First-principles data

Si, iron–hydrogen complex (Fe_i–H_i), charge +1, spin 1, about Cs symmetry, nucleus: Si with 4 Si at 2.34 to 2.36 Å and 1 H at 2.41 Å, 4.63 Å from the atom with the most spin / hybrid DFT (HSE06) (remark: the isotropic part lacks core polarization) / principal ²⁹Si hyperfine value (smallest in size) 14.6 MHz / principal ²⁹Si hyperfine value (middle in size) 15.3 MHz / principal ²⁹Si hyperfine value (largest in size) 16.7 MHz